First-principles data

ordered Sc$_{0.5}$In$_{0.5}$N in No. 156, under +3.6% of biaxial strain in the (0001) plane by DFT (PBE) -> lattice parameter along the a axis 3.694 Å
CdPtY in No. 107 by DFT (PBEsol) -> lattice parameter along the a axis 3.653 Å, length of lattice vector c 9.177 Å, density ρ 10.75 g/cm³, mean nearest-neighbour (NN) spacing 2.906 Å, shortest interatomic distance 2.896 Å
AsIn$_{3}$PSb in No. 156 by DFT (PBE) -> lattice parameter along the a axis 4.425 Å, length of lattice vector c 10.88 Å, density ρ 5.150 g/cm³, mean nearest-neighbour (NN) spacing 2.666 Å, average distance d$_{avg}$ from P to the 4 nearest atoms 2.644 Å, average distance d$_{avg}$ from Sb to the 4 nearest atoms 2.808 Å
CuIn$_{4}$Mn in No. 97 by DFT (PBE) (remark: not the ground state) -> lattice parameter along the a axis 6.617 Å, length of lattice vector c 5.644 Å, density ρ 7.764 g/cm³, mean nearest-neighbour (NN) spacing 2.814 Å, average distance d$_{avg}$ from Cu to the 10 nearest atoms 2.816 Å
ordered Sn$_{0.5}$Si$_{0.25}$Ge$_{0.25}$O$_{2}$ in No. 71, Bi dopant on a Sn site ($\mathrm{Bi_{Sn}}$), 25% Bi by DFT (PBEsol) -> lattice parameter along the a axis 6.089 Å, cell parameter along the b axis 6.445 Å, length of lattice vector c 6.566 Å, ⟨d⟩ from the doped site to its 6 NNs 2.149 Å, volume change per atom 3.608 %
ordered Ga$_{0.75}$Al$_{0.25}$N in No. 6, C dopant on a N site ($\mathrm{C_{N}}$) (site 1 of 4), 12.5% C by DFT (PBE) -> lattice parameter along the a axis 5.243 Å, cell parameter along the b axis 3.214 Å, length of lattice vector c 5.549 Å, ⟨d⟩ from the doped site to its 4 NNs 1.979 Å, volume change per atom 1.849 %
CoSiV, (110)-cut slab, about 12 Å thick (on the ordered crystal's own axes) by DFT (PBE) -> lattice parameter along the a axis 3.830 Å, cell parameter along the b axis 5.417 Å, mean nearest-neighbour (NN) spacing 2.294 Å, out-of-plane distance between the outermost atoms 9.498 Å
NTi in No. 194 by DFT (PBEsol) -> lattice parameter along the a axis 2.910 Å, length of lattice vector c 5.065 Å
MgGa3 in P63/mmc by DFT (r2SCAN) -> lattice parameter along the a axis 5.900 Å, length of lattice vector c 4.746 Å
AsNbP in No. 12, W dopant on a Nb site ($\mathrm{W_{Nb}}$), 16.7% W by DFT (PBE) -> lattice parameter along the a axis 9.101 Å, cell parameter along the b axis 3.335 Å, length of lattice vector c 7.693 Å, ⟨d⟩ from the doped site to its 9 NNs 2.652 Å, volume change per atom -1.079 %
Sn2InSbSe5 in Cm by DFT (PBEsol) -> lattice parameter along the a axis 12.83 Å, cell parameter along the b axis 5.826 Å, length of lattice vector c 9.090 Å, density ρ 5.960 g/cm³, mean nearest-neighbour (NN) spacing 2.751 Å, average distance d$_{avg}$ from Sb to the 6 nearest atoms 2.895 Å
Ag$_{2}$Pd in No. 71 by DFT (PBE) -> lattice parameter along the a axis 2.903 Å, cell parameter along the b axis 4.031 Å, length of lattice vector c 8.637 Å, density ρ 10.59 g/cm³, mean nearest-neighbour (NN) spacing 2.855 Å, shortest interatomic distance 2.851 Å